bare Mo(110), surface Mo atom (bonded to 10 Mo, and to 2 C of the adsorbate; level with the adsorbate-free surface's top heavy atom; one of 3 alike) beside intact adsorbed Ru(acac)3, coverage 0.65 per nm² by r2SCAN+rVV10 (remark: partly dissociated, with a bond stretched by over 18%; at best metastable, as a reacted form is lower) -> min. Mo-Mo bond distance 2.67 Å, d$_{max}$(Mo–Mo) 3.17 Å, smallest r(Mo–C) to the adsorbed species 2.36 Å, d$_{max}$(Mo–C) to the adsorbate 2.41 Å